With r²SCAN+rVV10, we obtain for (Zn, Zr) co-doped layered hexagonal Al0.75Sc0.25N with 8.33% Zn and 8.33% Zr on the cation sites, layers held flat (zero external stress, random alloy modelled by one Al28Sc12Zr4Zn4N48 SQS) (remark: not checked against measurements) a total energy relative to the wurtzite structure of 79.6 meV per formula unit.